At the the RPA on the volume (on r²SCAN's orbitals) level, Zr3InN [No. 63] shows a volume by the RPA of 18.26 Å³ per atom. According to the RPA on the volume (on r²SCAN's orbitals), BiInTe2 [No. 166] has a volume by the RPA of 33.24 Å³ per atom.